First-principles data

## Ce2BiN [P4/nmm, #129]
r²SCAN+rVV10 results
electric field gradient (EFG) V_zz at bismuth nuclei: 5.82 ×10²¹ V/m²
electric field gradient asymmetry η at the bismuth nucleus: 0.18
Bi quadrupolar coupling magnitude: 59.4 MHz
Bi NQR frequency ν_NQR (highest line): 9.87 MHz
electric field gradient (EFG) V_zz at nitrogen nuclei: -0.95 ×10²¹ V/m²
electric field gradient asymmetry η at the nitrogen nucleus: 0.20

## Sc4In [I4/mmm, #139]
DFT (r2SCAN) results
plasma frequency: 2.54 eV
rms Fermi velocity ⟨v_F²⟩^(1/2): 3.32 ×10⁵ m/s
resistivity–mean free path product (ρλ): 27.1 ×10⁻¹⁶ Ω m²
minimum unscreened plasma frequency: 1.11 eV
maximum plasma frequency: 3.01 eV
ρλ product along the best axis: 19.8 ×10⁻¹⁶ Ω m²